Computed values

[HSE06] cubic barium metatitanate, +3% equibiaxial strain in (110): computed energy band gap = 2.75 eV; vs experiment: unstrained BaTiO3 (Pm-3m): band gap = 3.41 eV (thermal gap from high-temperature equilibrium conductivity (above 600 C), conductivity minimum vs PO2)